compound  system  functional  remark  result
a-SiO$_2$ with a surface OH coverage of 4.1 per nm²  tricarbonyl(trimethylenemethane)ruthenium adsorbed on a full inhibitor layer of butyltrihydroxysilane (bound by Si(nBu)(OH)3 + H* → SiC4H11O2* + H2O; 2.8 per nm²), less one molecule per cell,, 1.45 nm² cell  transition-state theory on ωB97M-V//r2SCAN+rVV10  not checked against measurements; one patch of a glass that a learned potential made; the slab has a lower form; with estimated vibrations  Arrhenius E$_a$ for molecular desorption at 250 °C 0.60 eV; log10 of the molecular desorption rate constant in s⁻¹ at 150 °C 10.4; log10 of the molecular desorption rate constant in s⁻¹ at 250 °C 11.8; log10 of the molecular desorption rate constant in s⁻¹ at 350 °C 12.7
pristine TiN(100)  WCl5 adsorbed on a full inhibitor layer of bis(dimethylamino)dimethylsilane (bound by SiMe2(NMe2)2 → SiC4H12N* + C2H6N*; 1.1 per nm²), less one molecule per cell,, 1.78 nm² cell  transition-state theory on optB88-vdW//r2SCAN+rVV10  not checked against measurements; its electronic state is in doubt; with estimated vibrations  Arrhenius E$_a$ for molecular desorption at 400 °C 5.54 eV; log10 of the molecular desorption rate constant in s⁻¹ at 250 °C -33.8; log10 of the molecular desorption rate constant in s⁻¹ at 400 °C -21.9; log10 of the molecular desorption rate constant in s⁻¹ at 550 °C -14.3